| compound | symmetry | system | functional | result |
|---|---|---|---|---|
| intermetallic NbPdCu4 | F-43m, no. 216 | Mo dopant on a Nb site, 1 out of 4 | optB88-vdW | density of states within about 0.4 eV of the Fermi level 0.623 states/eV per atom |
| intermetallic Ni2AuSn2 | P3m1, no. 156 | neutral Ni on the Au site, 30-atom supercell | r2SCAN | density of states within about 0.4 eV of the Fermi level 0.406 states/eV per atom |
| SrCd2Ge2 (strontium cadmium germanide) | I4/mmm, no. 139 | - | PBEsol | density of states within about 0.4 eV of the Fermi level 0.365 states/eV per atom |
| intermetallic Pt12Pd3Ga | P4/mmm, no. 123 | neutral vacancy on the Pd sublattice (site 1 of 2), 32-atom supercell | r2SCAN | density of states within about 0.4 eV of the Fermi level 1.101 states/eV per atom |
| LaIrSiN | P4/nmm, no. 129 | Pb dopant on an Ir site, 1 out of 8 | r2SCAN | density of states within about 0.4 eV of the Fermi level 0.323 states/eV per atom |
| Zr2Ta3Ge4 | P21/c | - | MS-PBEl | density of states within about 0.4 eV of the Fermi level 0.359 states/eV per atom |
| Ti2Pt2Cu2InAl | P-4m2, no. 115 | Hf dopant on a Ti site (14-fold site), 1 out of 8 | BEEF-vdW | density of states within about 0.4 eV of the Fermi level 0.464 states/eV per atom |
| intermetallic TiNbPdZn | P4mm, no. 99 | neutral Ti on the Pd site, 32-atom supercell | HSE06 | density of states within about 0.4 eV of the Fermi level 0.589 states/eV per atom |
| intermetallic BaLaAu4 | I-4m2, no. 119 | Zn dopant on an Au site (site 1 of 2), 1 out of 20 | HSE06 | density of states within about 0.4 eV of the Fermi level 0.441 states/eV per atom |
| PtNi2Ag3O6 (platinum nickel silver oxide) | C2/m, no. 12 | neutral Ni on the Ag site (site 1 of 2), 36-atom supercell | r²SCAN+rVV10 | density of states within about 0.4 eV of the Fermi level 0.324 states/eV per atom; spin polarisation near the Fermi level 60.19 %; net spin moment of the cell 11.14 μB; largest spin moment on one atom 1.494 μB |
| marcasite-type ruthenium dinitride | - | Br dopant on a N site, 1 out of 16 | r2SCAN | density of states within about 0.4 eV of the Fermi level 0.402 states/eV per atom |
| RhNbSe2Te2 | Pm, no. 6 | Cl dopant on a Se site (next to 2 Nb and 1 Rh), 1 out of 8 | r2SCAN | density of states within about 0.4 eV of the Fermi level 0.268 states/eV per atom |
| Ca2Pd3AuSi4 (calcium palladium gold silicide) | P-4m2, no. 115 | neutral vacancy on the Pd sublattice (site 3 of 3), 40-atom supercell | PBEsol | density of states within about 0.4 eV of the Fermi level 0.474 states/eV per atom |
| intermetallic LaIr3Zn2 | P6/mmm, no. 191 | - | N12 | density of states within about 0.4 eV of the Fermi level 0.859 states/eV per atom |
| Hf2ZrAgN (hafnium zirconium silver nitride) | P4/mmm, no. 123 | - | HSE12s | density of states within about 0.4 eV of the Fermi level 0.389 states/eV per atom |
| intermetallic Pt9Zn2Sn | P4/mmm, no. 123 | Ag dopant on a Pt site (site 2 of 4), 1 out of 18 | rVV10 | density of states within about 0.4 eV of the Fermi level 0.681 states/eV per atom |